Simulation summary

A Cd-on-Al substitution (Cd_Al) (next to 8 Al and 4 Ta) in Al5NiTaTi (P4/mmm, #123) (1/20 substitution) was studied in PBEsol+DMFT, where its largest local d moment surviving at long times in the paramagnet equals 0.475 Bohr magnetons and its highest instantaneous on-site magnetic moment of the d electrons equals 1.707 Bohr magnetons. Within r2SCAN+rVV10, LaO2Te2Y (Aea2, #41) is found to have a density of states within about 0.4 eV of the Fermi energy of 0.190 states/eV per atom.